DFT results

B at the Σ9 (221)[1-10] symmetric tilt grain boundary in bcc Mo, one solute atom per 0.89 nm² by r2SCAN (remark: not checked against measurements) → solute segregation energy at the fracture surface, lowest-energy site of both surfaces, relative to an interstitial site in bulk Mo (negative means attraction to the surface) -2.29 eV